| Compound | Symmetry | Functional | Average distance from the Se site to its 4 nearest neighbors [Å] |
|---|---|---|---|
| Cd1 Hg2 Mg1 Se4 | Cm | r²SCAN | 2.647 |
| Al3 Bi3 Cd2 Se3 Zn1 | Cm | r²SCAN | 2.620 |
| O1 Se5 Zn6 | Pm | r²SCAN | 2.440 |